First-principles data

Calculations on La4Ti3O12 (R-3) with DFT-PBE (remark: doubtful) yield an average electron effective mass of 1.99 mₑ.
With DFT (LDA), we obtain for MgSc2PbO6 (P-6m2) an average electron effective mass of 0.57 mₑ.
Measurements on unstrained TiO2 (anatase, I41/amd) find an electron mass of 1 m_e (single crystal). Calculations on TiO2 (Fm-3m) (lattice parameters set to ZrO2 values) with DFT-PBEsol yield an average electron effective mass of 0.89 mₑ.
In the lab, SrTiO3 (phase not stated) shows an electron mass of 5.1 m_e (7.5e+19 carriers per cm³, 4.2 K, density-of-states, all ellipsoids, n-type hydrogen-reduced, magnetic susceptibility). With rSCAN, we obtain for SrTiO3 (Imma) an average electron effective mass of 0.62 mₑ.
With DFT-PBE, we obtain for MnCd2S3 (I-4m2) an average electron effective mass of 0.25 mₑ.
With DFT-PBEsol, we obtain for Mg2AlNbS6 (R3) (remark: doubtful) an average electron effective mass of 0.75 mₑ.
With r2SCAN+D3(BJ), we obtain for ZnSn3O4 (I4mm) an average electron effective mass of 0.33 mₑ.
Calculations on GeSi3O8 (C2/m) with DFT-PBE yield an average electron effective mass of 0.44 mₑ.